First-principles data

- strontium metaborate (space group Pbcn, #60): GW (G0W0 from r2SCAN) theoretical direct band gap 8.33 eV, quasiparticle renormalization factor Z at the VBM 0.80, QP renormalization factor Z_CBM 0.87, bandgap calculated with spin–orbit coupling (SOC) 8.25 eV, theoretical direct band gap with SOC 8.33 eV
- CsHg2MnCl8 (space group P-1, #2): HSE06 theoretical direct band gap 2.64 eV, bandgap calculated with spin–orbit coupling (SOC) 2.55 eV
- C11H14Cl2N2Sn (space group P-1, #2): r2SCAN+rVV10 theoretical direct band gap 2.96 eV, bandgap calculated with spin–orbit coupling (SOC) 2.82 eV
- Ga4AlSb5 (space group R3m): GW (G0W0 from r2SCAN) theoretical direct band gap 0.92 eV, quasiparticle renormalization factor Z at the VBM 0.76, QP renormalization factor Z_CBM 0.77, bandgap calculated with spin–orbit coupling (SOC) 0.71 eV, theoretical direct band gap with SOC 0.71 eV; vs lab value: Al0.2Ga0.8Sb (alloy, F-43m): band gap = 0.94 eV (300 K, cast ingot, p-type 8.6e17 to 2.8e18 cm-3, optical)
- PbTh(AsO4)2 (space group C2/m, #12): r2SCAN theoretical direct band gap 4.72 eV, bandgap calculated with spin–orbit coupling (SOC) 4.24 eV
- C6H14N8O10S (space group C2/c, #15): HSE06 theoretical direct band gap 4.52 eV, bandgap calculated with spin–orbit coupling (SOC) 4.38 eV
- CsSnAsBr6 (space group P312, #149): HSE06 theoretical direct band gap 3.08 eV, bandgap calculated with spin–orbit coupling (SOC) 2.93 eV, theoretical direct band gap with SOC 3.03 eV
- CsKIBr (space group R3m, #160): HSE06 theoretical direct band gap 4.91 eV, bandgap calculated with spin–orbit coupling (SOC) 4.58 eV, theoretical direct band gap with SOC 4.58 eV
- neptunium(IV) chloride (space group I41/amd, #141): HSE06 theoretical direct band gap 2.75 eV
- BaAgCuS2 (space group Cmme): HSE06 theoretical direct band gap 2.42 eV, bandgap calculated with spin–orbit coupling (SOC) 2.09 eV
- NaGeP (space group R3m, #160): HSE06 theoretical direct band gap 2.23 eV, bandgap calculated with spin–orbit coupling (SOC) 1.14 eV
- LiTlGa2Cl8 (space group R-3, #148): HSE06 theoretical direct band gap 6.25 eV, bandgap calculated with spin–orbit coupling (SOC) 5.89 eV, theoretical direct band gap with SOC 5.93 eV
- RbMgAsI6 (space group P312, #149): HSE06 theoretical direct band gap 3.25 eV, bandgap calculated with spin–orbit coupling (SOC) 2.92 eV, theoretical direct band gap with SOC 2.94 eV
- tetrachlorostannane (space group P21/c, #14): HSE06 theoretical direct band gap 4.67 eV, bandgap calculated with spin–orbit coupling (SOC) 4.65 eV, theoretical direct band gap with SOC 4.65 eV
- C18H32MnN2O8P2 (space group P-1, #2): HSE06 theoretical direct band gap 2.43 eV
- Ca5PaN5 (space group C2/m, #12): HSE06 theoretical direct band gap 0.84 eV, bandgap calculated with spin–orbit coupling (SOC) 0.61 eV, theoretical direct band gap with SOC 0.61 eV
- Rb4NpSe5 (space group I4, #79): HSE06 theoretical direct band gap 0.38 eV
- CsAg2F6 (space group R-3, #148): HSE06 theoretical direct band gap 1.29 eV, bandgap calculated with spin–orbit coupling (SOC) 1.25 eV
- C22H12S4 (space group C2/c, #15): HSE06 theoretical direct band gap 2.18 eV, bandgap calculated with spin–orbit coupling (SOC) 2.07 eV
- CuNpF6 (space group P-1): HSE06 theoretical direct band gap 3.71 eV
- MgCrP2O7 (space group P21/c, #14): HSE06 theoretical direct band gap 4.13 eV
- CsRb2Cd2Cl7 (space group I4/mmm, #139): HSE06 theoretical direct band gap 4.42 eV, bandgap calculated with spin–orbit coupling (SOC) 3.89 eV
- Rb3PaU3S8 (space group R-3m, #166): HSE06 theoretical direct band gap 0.40 eV
- KCaAcCl6 (space group P-31c): r2SCAN+rVV10 theoretical direct band gap 5.97 eV, bandgap calculated with spin–orbit coupling (SOC) 5.97 eV